First-principles data

Compound	Method	log10 of the direct hole Auger coefficient Cp [cm⁶/s]	Lower of the Γ–X and Γ–L valley separations [eV]
InAs under +1.3% strain	VASP (HSE06, coarse mesh)	-27.27	1.19